First-principles data

Si [Fd-3m], interstitial Ru at the Lomer edge dislocation, Burgers vector 1/2⟨110⟩, line along ⟨110⟩, glide plane (001), core structure: 5/7 ring, one defect per 15.4 Å of line
functional: HSE06 on r2SCAN geometries
remark: the same calculation in r2SCAN missed its lab check; the crystal between the cell's cores is strongly sheared
binding energy to the dislocation (positive if they attract, Fermi level 0.23 eV above the valence band): 0.41 eV
binding energy to the dislocation (positive if they attract, Fermi level 0.93 eV above the valence band): 0.78 eV